## glassy In₂O₃, reaction In-O + H2O → In-OH + H-O of one molecule with one In-O bond, for a single typical 2.23 Å bond, target In 6-fold coordinated by O, leaving O 4-fold by In at 101°, 103° and 114° to the bond
transition-state theory on r2SCAN+rVV10 results
remark: not checked against measurements; a learned potential made the glass; other bonds change too; the search is unsure in glasses with a metal; rough, as the saddle's unstable mode wasn't resolved; includes a lasting rearrangement of the glass; no tunnelling or back reaction
log10 of the rate per bond in s⁻¹ (in equilibrium with the gas at 1 bar, 400 °C): -5.9
log10 of the rate per bond in s⁻¹ (in equilibrium with the gas at 1 bar, 900 °C): -1.6

## amorphous Si3N4, reaction Si-N + H2S → Si-SH + H-N of one molecule with one Si-N bond, at one 1.82 Å bond picked for a low transition state, with the attacked Si bonded to 4 N, and the leaving N to 3 Si at angles of 90° and 134° to the bond
transition-state theory on r2SCAN+rVV10 results
remark: not checked against measurements; a learned potential made the glass; other bonds change too; may be several orders of magnitude too high; the highest of 2 saddles; no tunnelling or back reaction
log10 of the rate per bond in s⁻¹ (in equilibrium with the gas at 1 bar, 25 °C): -52.7